DFT results

step cyclo[C(CH3)(SiI2)CHCHCHCH]* → cyclo[C(CH3)(SiI)CHCHCHCH]* + I* on silicon-terminated HfSi(210) (axes b < c < a) | optB88-vdW//rev-vdW-DF2 (remark: not checked against measurements) | reaction energy for separately adsorbed reactants and products: -0.31 eV
surface reaction CH3CH2CH2* → CH3CH2CH* + H* over θ-CuAl2(101) (Al/Cu termination) | r²SCAN+rVV10//rev-vdW-DF2 (remark: not checked against measurements) | reaction energy for separately adsorbed reactants and products: 0.46 eV
the reaction Mo(NH)Br4* → Mo(HBr)NBr3* on Mo/N-terminated β-Mo2N(001) | r²SCAN+rVV10//rev-vdW-DF2 (remark: this method puts whole depositions too far uphill) | reaction energy for separately adsorbed reactants and products: 1.38 eV
otherwise clean AlAs(110), reaction PHC(CH3)3* → PH* + H* + CH2C(CH3)2(g) (β-hydride elimination; the group's β H atom goes to a surface As atom that is bonded to its site) at two bonded surface atoms (Al-PHC(CH3)3 and As-H), 1.36 nm² cell | r²SCAN+rVV10 (remark: not checked against measurements) | reaction energy with products at infinite separation: 2.86 eV | pre-desorption reaction energy (to adsorbed products): 2.32 eV | ΔE_des of the gaseous product: 0.54 eV